At the PBE level, PbHfO3 (Amm2) (on the lattice of PbTiO3) shows a mean nearest-neighbour (NN) spacing of 2.066 Å and an average of the 4 shortest interatomic distances from the Hf site of 1.981 Å.

According to PW91, Al2 Ni1 Ta1 (No. 119) (uniaxially strained by +1% along [110]) has an average DOS within approximately ±0.2 eV of the Fermi level of 0.753 states/eV per atom and an average vF of 3.160 10⁵ m/s.

According to PBE, Bi1 Na1 O2 (No. 194) (in the InBiO2 lattice) has a calculated direct band gap of 1.655 eV.

According to PBE, Y3Sc2Al2N7 (R3m) (-1.5% biaxial strain in the (0001) plane, other dimensions held) has a strain energy of 8.114 meV per atom and a direction-averaged in-plane stress σip (positive for tension) of -7.268 GPa.

According to MEAM (force field), fcc Cu has an incompressibility of 142 GPa. When it is measured, the bulk modulus is 137 GPa (300 K).

According to PBE, Pb3Zr2SnO9 (Amm2) (on the lattice of Pb3Zr2TiO9) has a mean nearest-neighbour (NN) spacing of 2.112 Å and an average of the 6 shortest interatomic distances from the Sn site of 2.073 Å.

According to PBE, GeSi9 (I-4) (-2.4% biaxial strain in the (001) plane) has a calculated direct band gap of 0.895 eV.

At the PBE+D3(BJ) level, Mo1 S4 Ti1 (No. 6) shows a volumetric mass density of 4.346 g/cc, a mean nearest-neighbour (NN) spacing of 2.398 Å, a lattice constant a of 5.634 Å, a b of 3.200 Å, a lattice constant c of 6.055 Å and a lattice angle β of the conventional cell of 107.8 °.

According to HSEsol, Hg1 Na1 P1 (No. 186) has a calculated energy band gap of 0.00 eV.

At the PBEsol level, rock-salt PbSe ((111)-plane biaxial strain: +2%) (remark: without LO-TO splitting) shows a highest Γ-point phonon frequency of 59 cm-1. Measurements on unstrained PbSe (Fm-3m) find a zone-centre TO phonon of 44 cm⁻¹ (300 K).

At the RPBE level, WGeSi (Cmcm) (+1% biaxial strain in the (010) plane) (remark: doubtful) shows an average DOS within approximately ±0.2 eV of the Fermi level of 0.162 states/eV per atom.

According to MACE-MPA-0 (machine-learned potential), Al1 As3 Ga2 (No. 44) has a V/N of 23.5 Å³/atom.